Computed values

We ran HSE on Al5N2P3 (R3m, no. 160) (-0.8% axial strain in the [11-20] direction) and found that its theoretical band gap is 0.51 eV.